DFT results

Compound & Space group & Functional & max. atomic moment [μB] & J$_{s}$ [T] & Energetic preference for ferromagnetism over the lowest-lying alternative ordering [meV per magnetic atom] \\
\hline
dicobalt trioxide (Co$_{2}$O$_{3}$) & C2/c & r2SCAN+U+rVV10 & 2.71 & 0.00 & -328 \\
MgCoCrO4 & P4122 & r2SCAN & 2.70 & 0.16 & -207 \\